Calculated properties

The (Al_{Hf}–v_{O}) defect complex in HfO₂ (hafnia) in Pca2₁ (charge 0, spin 1/2, on the O site with 4 Hf at a mean 2.18 Å, about C1 symmetry, nucleus: Hf with 6 O at 2.03 to 2.21 Å, with the most spin) was studied in HSE06 hybrid DFT (remark: hardly checked against measurements for such a metal; the electron may be partly the host's own; the orbital term is left out, and may be large; the isotropic part lacks core polarization), where its principal component of A(¹⁷⁷Hf) with the smallest absolute value equals 133 MHz, its ¹⁷⁷Hf HFC principal value A_ii (second largest in magnitude) equals 141 MHz and its ¹⁷⁷Hf HFC principal value A_ii (greatest in magnitude) equals 171 MHz.